DFT results

1. InSbSe3 (space group R3m), +1.5% biaxial strain in the (0001) plane: PBEsol+D3 hole mass (harmonic mean over directions) 0.266 m_e, energy relative to the unstrained cell 3.175 meV/atom, mean in-plane stress, positive in tension 1.319 GPa
2. CaMgNCl (space group I-4m2, tetragonal): GGA-PBE (remark: doubtful) hole mass (harmonic mean over directions) 3.727 m_e
3. Mg3Hg3S5Se (space group P3m1, trigonal): revPBE hole mass (harmonic mean over directions) 0.271 m_e
4. GaAlBP3 (space group C2221, orthorhombic), +1.5% shear, axes [010] and [001]: GGA-PBEsol hole mass (harmonic mean over directions) 0.316 m_e
5. ScAlO3 (space group P63/mmc, hexagonal): mBJ hole mass (harmonic mean over directions) 1.281 m_e
6. Pb4Sn2Ta2O13 (space group Imm2, orthorhombic): GGA-PBE hole mass (harmonic mean over directions) 1.329 m_e
7. ordered BaZr0.5Ti0.5O3 (space group Amm2, orthorhombic), +0.5% [100] uniaxial strain: LDA (remark: doubtful) hole mass (harmonic mean over directions) 1.373 m_e
8. ordered WSe1.25Te0.75 (space group P3m1, trigonal): PBE+D3(BJ) hole mass (harmonic mean over directions) 1.140 m_e
9. Ge3Sn3N8 (space group R-3m): GGA-PBEsol hole mass (harmonic mean over directions) 0.692 m_e
10. InGaO3 (space group R3c, rhombohedral), uniaxially strained by +4.5% along [0001], zero transverse strain: GGA-PBEsol (remark: doubtful) hole mass (harmonic mean over directions) 1.445 m_e
11. Ti3SnO8 (space group R-3, rhombohedral): TPSS hole mass (harmonic mean over directions) 0.756 m_e
12. SnSi2O6 (space group C2): vdW-DF-cx hole mass (harmonic mean over directions) 2.788 m_e
13. ordered PbZr0.5Ti0.5O3 (space group P4/mmm, tetragonal), under an applied pressure of 12 GPa: r²SCAN hole mass (harmonic mean over directions) 0.436 m_e
14. Zn2SeTe (space group R3m): GGA-PBEsol hole mass (harmonic mean over directions) 0.240 m_e
15. GaPO4 (space group Pnma, orthorhombic), lattice fixed to that of InPO4: rSCAN (remark: doubtful) hole mass (harmonic mean over directions) 2.441 m_e
16. TiSiC2 (space group P3m1, trigonal), biaxially strained by +1.2% in the (0001) plane: RPBE hole mass (harmonic mean over directions) 0.406 m_e, energy relative to the unstrained cell 2.902 meV/atom, mean in-plane stress, positive in tension 3.501 GPa